[PET-OMat-S (machine-learned potential)] CaHf2N4Sc [Imma], neutral antisite Hf on the Sc sublattice, 32-atom supercell, elemental reference states: formation energy E_f = 0.39 eV
[WC] yttrium aluminium monoclinic (Al2O9Y4), neutral Al vacancy (site 2 of 2), 60-atom supercell, elemental reference states (remark: doubtful: it includes the strain energy of another functional's geometry): formation energy E_f = 11.95 eV
[HSE] AsFr3 [P63/mmc], neutral O in an interstitial position, 24-atom supercell, elemental reference states (remark: doubtful: it includes the strain energy of another functional's geometry): formation energy E_f = -0.95 eV
[r²SCAN] BHfRh3 [Pm-3m], neutral Rh vacancy, 35-atom supercell, elemental reference states: formation energy E_f = 0.54 eV
[r²SCAN] Hf2Si2Ti [P4/mbm], neutral antisite Ti on the Hf sublattice, 30-atom supercell, elemental reference states: formation energy E_f = 0.25 eV
[GGA-PBEsol] La2PdSi3 [Fmmm], neutral Pd vacancy, 24-atom supercell, elemental reference states: formation energy E_f = 2.32 eV
[r²SCAN] Fr3SeTe [P3], neutral antisite Se on the Te sublattice (site 1 of 2), 30-atom supercell, elemental reference states: formation energy E_f = 0.01 eV
[optB88-vdW] Cu3In2Pd4 [C2/m], neutral antisite Cu on the In sublattice, 36-atom supercell, elemental reference states (remark: doubtful: it includes the strain energy of another functional's geometry): formation energy E_f = 0.61 eV
[r²SCAN] Al6CuNi2Pt3 [Cmmm], neutral antisite Al on the Ni sublattice, 24-atom supercell, elemental reference states: formation energy E_f = 1.37 eV
[vdW-DF-cx] N5Y4Zr [I4/m], neutral antisite Zr on the Y sublattice, 30-atom supercell, elemental reference states (remark: doubtful: it includes the strain energy of another functional's geometry): formation energy E_f = 0.17 eV
[r²SCAN] In3Al5PAs7 [Pm], neutral Al-on-As antisite (site 7 of 7), 32-atom cell, from the pure elements (remark: doubtful): formation energy E_f = 3.52 eV
[r²SCAN] Ir3Mg2Ta2 [R-3m], neutral Ir vacancy (14-fold site), 28-atom supercell, elemental reference states: formation energy E_f = 1.82 eV